C2H8BrN [C2/m]
functional: r²SCAN+D3(BJ)
remark: doubtful
hole mass (harmonic mean over directions): 1.960 m_e

Na2BaNb2O7 [I4/mmm]
functional: DFT (LDA)
hole mass (harmonic mean over directions): 1.753 m_e

C6H6BFO2 [P2_1/c], -1% biaxial strain in the (010) plane
functional: rVV10
hole mass (harmonic mean over directions): 4.322 m_e
energy relative to the unstrained cell: 0.275 meV/atom
mean in-plane stress, positive in tension: -0.491 GPa

C3H3ClN2O3 [P2_1/m]
functional: rVV10
remark: doubtful
hole mass (harmonic mean over directions): 4.031 m_e

LiFeF6 [R-3]
functional: DFT-HSE06
remark: doubtful
hole mass (harmonic mean over directions): 8.874 m_e

SrB2S4 [R-3], +2% biaxial strain in the (0001) plane
functional: DFT-r2SCAN
hole mass (harmonic mean over directions): 1.776 m_e
energy relative to the unstrained cell: 5.428 meV/atom
mean in-plane stress, positive in tension: 1.882 GPa

scheelite-type YVO4, +1.2% biaxial strain in the (100) plane
functional: DFT-r2SCAN
hole mass (harmonic mean over directions): 2.189 m_e
energy relative to the unstrained cell: 2.115 meV/atom
mean in-plane stress, positive in tension: 2.592 GPa

Cd2HgBeTe4 [Cm]
functional: GLLB-SC
hole mass (harmonic mean over directions): 0.201 m_e